* monoclinic InAl7N8 [Cm], arsenic on the nitrogen site, alloy with ordered site occupancy, 2a crystallographic site with 4 adjacent aluminum atoms, 1.94 Å away on average: r²SCAN (remark: this charge state isn't settled) Bader charge of the As atom (defect charge +2) -1.27 e
* polar orthorhombic hafnium(IV) oxide [Pca21], arsenic on the hafnium site: r²SCAN Bader charge of the As atom (defect charge +1) 2.79 e, Bader charge of the As atom (defect charge -1) 1.86 e
* quartz-type germanium(IV) oxide, arsenic on the germanium site: r²SCAN Bader charge of the As atom (defect charge +1) 2.91 e, Bader charge of the As atom (defect charge -1) 1.91 e
* orthorhombic Si2CN4 (silicon carbodiimide nitride) [Aea2], interstitial arsenic atom: r²SCAN Bader charge of the As atom (defect charge +3) 1.51 e, Bader charge of the As atom (defect charge +2) 1.06 e, Bader charge of the As atom (defect charge +1) 1.05 e, Bader charge of the As atom (defect charge 0) 0.67 e, Bader charge of the As atom (defect charge -1) 0.79 e, Bader charge of the As atom (defect charge -2) 0.39 e
* hexagonal lanthanum sesquioxide [P-3m1], arsenic on the lanthanum site: r²SCAN Bader charge of the As atom (defect charge +2) 2.80 e, Bader charge of the As atom (defect charge 0) 1.71 e
* rhombohedral ZnInGaO4 (IGZO) [R3m], interstitial arsenic atom: r²SCAN (remark: the guest may have taken a host atom's site) Bader charge of the As atom (defect charge +5) 2.81 e
* Zn4SeS3 [P-43m], As on Se's site, an ordered alloy: r²SCAN (remark: this charge state isn't settled) Bader charge of the As atom (defect charge +1) -0.42 e
* zinc-blende ZnS [F-43m], arsenic on the sulfur site: r²SCAN (remark: this charge state isn't settled) Bader charge of the As atom (defect charge +1) -0.45 e
* ferroelectric lithium metatantalate [R3c], arsenic on the tantalum site: r²SCAN Bader charge of the As atom (defect charge 0) 2.88 e, Bader charge of the As atom (defect charge -2) 1.88 e
* zinc-blende aluminum monophosphide, interstitial arsenic atom: r²SCAN Bader charge of the As atom (defect charge +1) -0.51 e, Bader charge of the As atom (defect charge 0) -1.00 e, Bader charge of the As atom (defect charge -1) -1.33 e
* SiC (4H polytype, (0001) face, H-covered), neutral As atom on Si's site, A_cell = 0.98 nm²: r2SCAN+rVV10 (remark: a state is metallic, and so sensitive to the k-mesh; charges from the smooth valence density) Bader charge of the As atom (in the top atomic layer) 1.31 e, Bader charge of the As atom (in the third atomic layer) 1.35 e, Bader charge of the As atom (in the fifth atomic layer) 1.33 e
* Pb2ZrTiO6 [R3m], interstitial As: r²SCAN (remark: the guest may have taken a host atom's site) Bader charge of the As atom (defect charge -3) -1.06 e
* cubic perovskite strontium titanium trioxide, arsenic on the strontium site: r²SCAN Bader charge of the As atom (defect charge +1) 1.81 e
* rutile tin(IV) oxide [P42/mnm], arsenic on the tin site: r²SCAN Bader charge of the As atom (defect charge +1) 2.80 e
* magnesium aluminium oxide spinel, interstitial arsenic atom: r²SCAN (remark: the guest may have taken a host atom's site) Bader charge of the As atom (defect charge -3) -2.22 e
* 2H-tungsten(IV) selenide, arsenic on the tungsten site: r2SCAN+rVV10 Bader charge of the As atom (defect charge 0) 0.43 e, Bader charge of the As atom (defect charge -1) 0.43 e
* rutile magnesium difluoride [P42/mnm], arsenic on the fluorine site: r²SCAN (remark: this charge state isn't settled) Bader charge of the As atom (defect charge -2) -2.17 e
* tetragonal barium metatitanate [P4mm], interstitial arsenic atom: r²SCAN (remark: the perfect host is probably unstable at 0 K) Bader charge of the As atom (defect charge +5) 2.51 e, Bader charge of the As atom (defect charge +4) 2.08 e, Bader charge of the As atom (defect charge +3) 1.67 e, Bader charge of the As atom (defect charge -1) -0.16 e
* indium monoantimonide-I, interstitial arsenic atom: r2SCAN+rVV10 Bader charge of the As atom (defect charge +1) -0.46 e
* sapphire (aluminum(III) oxide), arsenic on the oxygen site: r²SCAN Bader charge of the As atom (defect charge +5) 1.69 e, Bader charge of the As atom (defect charge +3) 0.38 e, Bader charge of the As atom (defect charge +1) -0.96 e, Bader charge of the As atom (defect charge 0) -1.59 e, Bader charge of the As atom (defect charge -1) -2.23 e
* monoclinic zirconium(IV) oxide [P21/c], arsenic on the zirconium site: r²SCAN Bader charge of the As atom (defect charge +1) 2.78 e, Bader charge of the As atom (defect charge -1) 1.87 e
* alpha-GeTe [R3m], As on Te's site: r2SCAN+rVV10 Bader charge of the As atom (defect charge -1) -0.58 e
* rock-salt magnesium monoxide, arsenic on the magnesium site: r²SCAN Bader charge of the As atom (defect charge +3) 2.83 e, Bader charge of the As atom (defect charge +1) 1.61 e, Bader charge of the As atom (defect charge 0) 1.00 e, Bader charge of the As atom (defect charge -1) 0.34 e, Bader charge of the As atom (defect charge -2) -0.27 e, Bader charge of the As atom (defect charge -3) -0.91 e
* zinc-blende indium monophosphide [F-43m], interstitial arsenic atom: r2SCAN+rVV10 (remark: the guest may have taken a host atom's site) Bader charge of the As atom (defect charge +2) -0.63 e, Bader charge of the As atom (defect charge +1) -0.69 e, Bader charge of the As atom (defect charge 0) -0.82 e